| Compound | Space group | Functional | Highest linear electro-optical (Pockels) coefficient [pm/V] | Maximum n³r [pm/V] | max. EO figure of merit n³r/εr (εr parallel to the field) [pm/V] |
|---|---|---|---|---|---|
| Ag1 Al2 Cu1 Se4 | I-42m | DFT (r2SCAN) | 0.17 | 2.82 | 0.34 |
| wurtzite AlAs | - | DFT (r2SCAN) | 0.75 | 18.4 | 1.73 |
| ordered In0.25Al0.75N | Cm | DFT (r2SCAN) | 1.72 | 19.2 | 1.97 |